At the r2SCAN level, V$_\text{Ni}^{0}$ in Ni$_4$RhTa (space group F-43m, cubic) (cell size N$_{atoms}$ = 24) shows an average displacement of first-nearest-neighbor atoms away from the defect site of -0.092 angstrom and a largest displacement of a host atom of 0.107 angstrom.